Simulation summary

amorphous In-Zn-O with In:Zn = 2:1, Zn atom (bonded to 4 O at 1.87 to 2.06 Å), defect-free, melt-quenched sample 1
functional: r2SCAN meta-GGA
remark: such values missed their lab check; a learned potential made the glass
⁶⁷Zn NMR quadrupolar coupling parameter C_Q: -26.5 MHz
quadrupolar asymmetry: 0.39

a-InGaZnO<sub>4</sub> (low density, 5.53 g/cc), Zn atom (bonded to 4 O at 1.89 to 2.02 Å), defect-free, melt-quenched sample 7
functional: r2SCAN meta-GGA
remark: such values missed their lab check; a learned potential made the glass
⁶⁷Zn NMR quadrupolar coupling parameter C_Q: 30.4 MHz
quadrupolar asymmetry: 0.52

amorphous In-Zn-O with In:Zn = 1:3, Zn atom (bonded to 5 O; 3.78 Å from the defect) at an O vacancy holding one H (charge -1; as H on metal; the missing O was bonded to 2 In and 2 Zn; nearest metals Zn at 1.8 Å, In at 2.0 Å, In at 2.3 Å, Zn at 2.4 Å and Zn at 3.3 Å)
functional: r2SCAN meta-GGA
remark: such values missed their lab check; a learned potential made the glass; it may ionize in a larger cell; metals trap two of the electrons, and in HSE06 such forms are almost never as stable as charge +1
⁶⁷Zn NMR quadrupolar coupling parameter C_Q: -19.7 MHz
quadrupolar asymmetry: 0.55

amorphous In-Ga-Zn-O (In:Ga:Zn = 1:1:4), Zn atom (bonded to 6 O; to 4 O without the defect; 2.66 Å from the defect) at interstitial H (charge -1; as a hydroxyl; nearest metals Zn at 2.2 Å, Zn at 2.7 Å, In at 2.7 Å, Zn at 2.7 Å and Zn at 2.8 Å)
functional: r2SCAN meta-GGA
remark: such values missed their lab check; a learned potential made the glass; it may ionize in a larger cell; metals trap two of the electrons, and in HSE06 such forms are almost never as stable as charge +1; the sign means little, as η is near 1
⁶⁷Zn NMR quadrupolar coupling parameter C_Q: 23.6 MHz
quadrupolar asymmetry: 0.94

amorphous In-Ga-Zn oxide (In:Ga:Zn = 1:3:6), Zn atom (bonded to 5 O; 3.70 Å from the defect) at interstitial H (charge -1; as a hydroxyl; nearest metals Zn at 2.4 Å, Zn at 2.4 Å, Zn at 2.6 Å, Zn at 2.7 Å and In at 2.7 Å)
functional: r2SCAN meta-GGA
remark: such values missed their lab check; a learned potential made the glass; it may ionize in a larger cell; metals trap two of the electrons, and in HSE06 such forms are almost never as stable as charge +1
⁶⁷Zn NMR quadrupolar coupling parameter C_Q: 9.4 MHz
quadrupolar asymmetry: 0.86

amorphous In-Ga-Zn oxide (In:Ga:Zn = 5:1:6), Zn atom (bonded to 4 O; 3.77 Å from the defect) at an O vacancy (charge 0; the missing O was bonded to 2 In and 2 Zn; nearest metals Zn at 1.7 Å, In at 1.8 Å, In at 2.0 Å, Zn at 2.4 Å and Zn at 3.1 Å)
functional: LAK on r²SCAN geometries
remark: such values missed their lab check; a learned potential made the glass
⁶⁷Zn NMR quadrupolar coupling parameter C_Q: 15.2 MHz

amorphous In-Ga-Zn-O (In:Ga:Zn = 3:2:1), Zn atom (bonded to 4 O; 3.99 Å from the defect) at interstitial H (charge -1; as a hydroxyl; nearest metals Ga at 2.4 Å, In at 2.8 Å, In at 2.9 Å, In at 3.1 Å and Ga at 3.1 Å)
functional: LAK on r²SCAN geometries
remark: such values missed their lab check; a learned potential made the glass; metals trap two of the electrons, and in HSE06 such forms are almost never as stable as charge +1; includes a lasting rearrangement of the glass
⁶⁷Zn NMR quadrupolar coupling parameter C_Q: 25.9 MHz

amorphous In-Ga-Zn-O (In:Ga:Zn = 2:1:1), Zn atom (bonded to 4 O; 3.14 Å from the defect) at interstitial H (charge -1; as a hydroxyl; nearest metals In at 2.6 Å, Zn at 2.6 Å, In at 2.6 Å, In at 2.6 Å and Zn at 2.7 Å)
functional: LAK on r²SCAN geometries
remark: such values missed their lab check; a learned potential made the glass; it may ionize in a larger cell; metals trap two of the electrons, and in HSE06 such forms are almost never as stable as charge +1
⁶⁷Zn NMR quadrupolar coupling parameter C_Q: 26.4 MHz

amorphous In-Ga-Zn-O (In:Ga:Zn = 1:1:2), Zn atom (bonded to 4 O; 3.26 Å from the defect) at interstitial H (charge -1; as a hydroxyl; nearest metals Zn at 2.4 Å, Zn at 2.5 Å, In at 2.7 Å, Zn at 2.8 Å and Zn at 3.3 Å)
functional: LAK on r²SCAN geometries
remark: such values missed their lab check; a learned potential made the glass; metals trap two of the electrons, and in HSE06 such forms are almost never as stable as charge +1; includes a lasting rearrangement of the glass
⁶⁷Zn NMR quadrupolar coupling parameter C_Q: 20.6 MHz

amorphous In-Zn-O with In:Zn = 1:2, Zn atom (bonded to 4 O; 2.57 Å from the defect) at interstitial H (charge +1; as a hydroxyl; nearest metals Zn at 2.5 Å, Zn at 2.6 Å, In at 2.6 Å, In at 2.6 Å and Zn at 2.8 Å)
functional: HSE06 on r²SCAN geometries
remark: such values missed their lab check; a learned potential made the glass
⁶⁷Zn NMR quadrupolar coupling parameter C_Q: 26.1 MHz

amorphous In-Ga-Zn oxide (In:Ga:Zn = 2:2:1), Zn atom (bonded to 4 O; 3.16 Å from the defect) at interstitial H (charge -1; as H on metal; nearest metals In at 1.8 Å, In at 2.0 Å, Ga at 2.8 Å, In at 3.1 Å and Zn at 3.2 Å)
functional: HSE06 on r²SCAN geometries
remark: such values missed their lab check; a learned potential made the glass; usually not the lowest form at this charge
⁶⁷Zn NMR quadrupolar coupling parameter C_Q: 29.4 MHz

amorphous In-Ga-Zn-O (In:Ga:Zn = 1:2:1), Zn atom (bonded to 4 O; 3.53 Å from the defect) at an O vacancy (charge 0; the missing O was bonded to 3 Ga; nearest metals Ga at 1.5 Å, Ga at 1.7 Å, Ga at 2.6 Å, Ga at 3.4 Å and Zn at 3.4 Å)
functional: HSE06 on r²SCAN geometries
remark: such values missed their lab check; a learned potential made the glass
⁶⁷Zn NMR quadrupolar coupling parameter C_Q: -22.3 MHz

amorphous In-Zn-O with In:Zn = 1:5, Zn atom (bonded to 4 O at 1.91 to 2.01 Å) (the higher in coupling of 2 such), defect-free, melt-quenched sample 2
functional: LAK on r²SCAN geometries
remark: such values missed their lab check; a learned potential made the glass
⁶⁷Zn NMR quadrupolar coupling parameter C_Q: 15.5 MHz

amorphous In-Ga-Zn oxide (In:Ga:Zn = 4:2:3), Zn atom (neighbours O at 1.93, 1.95, 2.02 and 2.05 Å; nearest metal In at 3.04 Å; 2.35 Å from the defect) at interstitial H (charge +1; as a hydroxyl; nearest metals Zn at 2.4 Å, Zn at 2.5 Å, Ga at 2.6 Å, In at 2.7 Å and In at 2.8 Å)
functional: LAK on r²SCAN geometries
remark: such values missed their lab check; a learned potential made the glass; the sign means little, as η is near 1
⁶⁷Zn NMR quadrupolar coupling parameter C_Q: 19.3 MHz
quadrupolar asymmetry: 0.92

amorphous In-Ga-Zn-O (In:Ga:Zn = 2:1:2), Zn atom (bonded to 4 O at 1.87 to 2.16 Å), defect-free, melt-quenched sample 2
functional: LAK on r²SCAN geometries
remark: such values missed their lab check; a learned potential made the glass
⁶⁷Zn NMR quadrupolar coupling parameter C_Q: 33.9 MHz

amorphous Ga-Zn-O with Ga:Zn = 1:1, Zn atom (bonded to 4 O at 1.91 to 2.00 Å), defect-free, melt-quenched sample 1
functional: r²SCAN with semicore states
remark: such values missed their lab check; a learned potential made the glass
⁶⁷Zn NMR quadrupolar coupling parameter C_Q: 6.2 MHz

amorphous In-Ga-Zn-O (In:Ga:Zn = 1:3:2), Zn atom (bonded to 4 O at 1.89 to 2.07 Å), defect-free, melt-quenched sample 7
functional: LAK on r²SCAN geometries
remark: such values missed their lab check; a learned potential made the glass
⁶⁷Zn NMR quadrupolar coupling parameter C_Q: -18.5 MHz

amorphous In-Ga-Zn-O (In:Ga:Zn = 3:1:1), Zn atom (bonded to 4 O; 2.63 Å from the defect) at interstitial H (charge +1; as a hydroxyl; nearest metals Ga at 2.5 Å, Zn at 2.6 Å, In at 2.7 Å, In at 2.9 Å and In at 3.1 Å)
functional: r2SCAN meta-GGA
remark: such values missed their lab check; a learned potential made the glass
⁶⁷Zn NMR quadrupolar coupling parameter C_Q: -16.5 MHz
quadrupolar asymmetry: 0.65

amorphous In-Ga-Zn-O (In:Ga:Zn = 3:1:2), Zn atom (bonded to 5 O; to 4 O without the defect; 2.40 Å from the defect) at interstitial H (charge +1; as a hydroxyl; nearest metals Zn at 2.4 Å, In at 2.5 Å, In at 2.7 Å, Ga at 3.0 Å and In at 3.0 Å)
functional: r2SCAN meta-GGA
remark: such values missed their lab check; a learned potential made the glass; the sign means little, as η is near 1
⁶⁷Zn NMR quadrupolar coupling parameter C_Q: -15.6 MHz
quadrupolar asymmetry: 0.94

amorphous In-Zn-O with In:Zn = 1:1, Zn atom (with a share of the trapped electrons; neighbours O at 2.00, 2.01 and 2.04 Å; nearest metal Zn at 2.59 Å; 1.8 Å from the defect) at an O vacancy (charge 0; the missing O was bonded to 1 In and 3 Zn; nearest metals Zn at 1.4 Å, Zn at 1.8 Å, Zn at 1.9 Å, In at 2.3 Å and Zn at 3.0 Å)
functional: LAK on r²SCAN geometries
remark: such values missed their lab check; a learned potential made the glass
⁶⁷Zn NMR quadrupolar coupling parameter C_Q: 19.2 MHz
quadrupolar asymmetry: 0.53

amorphous In-Ga-Zn-O (In:Ga:Zn = 2:1:3), Zn atom (neighbours O at 2.00, 2.01 and 2.08 Å; H at 1.58 Å; nearest metal Zn at 3.08 Å; 1.58 Å from the defect) at interstitial H (charge -1; as H on metal; nearest metals Zn at 1.6 Å, Zn at 1.9 Å, Zn at 2.8 Å, Zn at 3.0 Å and In at 3.1 Å)
functional: HSE06 on r²SCAN geometries
remark: such values missed their lab check; a learned potential made the glass; the structure isn't a minimum in HSE06; usually not the lowest form at this charge; the sign means little, as η is near 1
⁶⁷Zn NMR quadrupolar coupling parameter C_Q: 16.8 MHz
quadrupolar asymmetry: 0.96

amorphous Ga-Zn-O with Ga:Zn = 1:5, Zn atom (bonded to 3 O; to 4 O without the defect; 3.64 Å from the defect) at interstitial H (charge -1; as a hydroxyl; nearest metals Zn at 2.4 Å, Zn at 2.4 Å, Zn at 2.6 Å, Zn at 2.6 Å and Zn at 3.3 Å)
functional: r2SCAN meta-GGA
remark: such values missed their lab check; a learned potential made the glass; it may ionize in a larger cell; metals trap two of the electrons, and in HSE06 such forms are almost never as stable as charge +1; includes a lasting rearrangement of the glass
⁶⁷Zn NMR quadrupolar coupling parameter C_Q: 20.1 MHz
quadrupolar asymmetry: 0.48

amorphous Ga-Zn oxide (Ga:Zn = 1:2), Zn atom (neighbours O at 1.94, 1.99 and 2.01 Å; H at 1.69 Å; nearest metal Zn at 2.59 Å; 1.69 Å from the defect) at interstitial H (charge -1; as H on metal; nearest metals Zn at 1.7 Å, Zn at 1.7 Å, Zn at 2.6 Å, Ga at 2.6 Å and Zn at 3.4 Å)
functional: HSE06 on r²SCAN geometries
remark: such values missed their lab check; a learned potential made the glass; usually not the lowest form at this charge; the sign means little, as η is near 1
⁶⁷Zn NMR quadrupolar coupling parameter C_Q: 17.2 MHz
quadrupolar asymmetry: 0.94

amorphous In-Ga-Zn oxide (In:Ga:Zn = 5:1:3), Zn atom (bonded to 5 O at 1.98 to 2.30 Å), defect-free, quenched sample 2
functional: r2SCAN meta-GGA
remark: such values missed their lab check; a learned potential made the glass
⁶⁷Zn NMR quadrupolar coupling parameter C_Q: 7.9 MHz
quadrupolar asymmetry: 0.87

amorphous Ga-Zn-O with Ga:Zn = 2:1, Zn atom (bonded to 4 O and 1 H; to 4 O without the defect; 1.88 Å from the defect) at an O vacancy holding one H (charge +1; as H on metal; the missing O was bonded to 2 Ga and 1 Zn; nearest metals Ga at 1.8 Å, Zn at 2.0 Å, Ga at 2.5 Å, Zn at 3.1 Å and Ga at 3.3 Å)
functional: r2SCAN meta-GGA
remark: such values missed their lab check; a learned potential made the glass
⁶⁷Zn NMR quadrupolar coupling parameter C_Q: 16.5 MHz
quadrupolar asymmetry: 0.40